Computed values

DFT (PBEsol) run on tetragonal Pd3Ti5 (P4/mmm, No. 123), (110) surface, d_slab = 8.2 Å finished: surface energy = 2.12 J/m²
r2SCAN+D3(BJ) run on Cu2Ti3O8 (C2/m), neutral Ti vacancy (site 2 of 2), 26-atom cell (remark: not the ground state) finished: net spin moment of the cell = 4 μB, largest spin moment on one atom = 0.924 μB
HISS run on Li2ZrF6 (P-31m), (11-20) surface, 10.0 Å film (remark: doubtful: it includes the strain energy of another functional's geometry) finished: surface energy = 0.71 J/m²
DFT (PBEsol) run on orthorhombic NiBaGe (Cmce, No. 64), (001) surface, d_slab = 7.7 Å finished: work function = 4.05 eV
r2SCAN+D3(BJ) run on monoclinic V2ZrHf2Se10 (C2/m, No. 12), 2D form, number of layers: 1 finished: net magnetic moment = 0.16 μB per atom
HISS run on tetragonal manganese disilicide (I4/mmm, No. 139), (001) surface, d_slab = 11.0 Å finished: net magnetic moment = 0.82 μB per atom
r2SCAN meta-GGA run on rhombohedral Bi2CdK2Rb2 (R-3m, No. 166), Tl_Cd center, substituted fraction x = 1/4 finished: substitution energy = 1.02 eV
r2SCAN+rVV10 run on triclinic MoTiW2Te8 (P1, No. 1), V_W^{×} center, 24-atom cell, chemical potentials of the pure elements finished: formation energy = 2.57 eV
MS1 run on tetragonal Ni6Sb (P4/mmm, No. 123), Co_Ni center (site 2 of 3), substituted fraction x = 1/24 finished: density of states within about 0.4 eV of the Fermi level = 0.829 states/eV per atom, spin polarisation near the Fermi level = -50.58 %, net spin moment of the cell = 13.96 μB, largest spin moment on one atom = 2.055 μB
HSE06 hybrid DFT run on tetragonal Al2RhNb (P4/mmm, No. 123), (110) surface, d_slab = 6.2 Å finished: density of states within about 0.2 eV of the Fermi level = 0.563 states/eV per atom
HISS run on tetragonal Al4Mo (I4/m, No. 87), (110) surface, d_slab = 9.3 Å finished: work function = 4.12 eV
PBEsol+DMFT run on MgV4O10 (P-1) finished: largest lasting moment of a d shell in the paramagnet = 0.951 μB, largest instantaneous moment of a d shell = 1.569 μB
HSE06 hybrid DFT run on Au2In2SnBi (Cm) finished: density of states within about 0.4 eV of the Fermi level = 0.371 states/eV per atom, energy of mixing from AuInBi and AuInSn in the R-3m structure = 5.666 meV/atom
HSE12 run on hexagonal GaMg2 (P6_3/mmc, No. 194), (0001) surface, d_slab = 14.4 Å (remark: doubtful) finished: work function = 3.83 eV
r2SCAN+SOC run on monoclinic CdMg2Se3 (Cc, No. 9) (remark: doubtful: it includes the strain energy of another functional's geometry) finished: formation energy = -1.23 eV per atom
r2SCAN meta-GGA run on rhombohedral YHI2 (R3m, No. 160) finished: theoretical band gap = 3.19 eV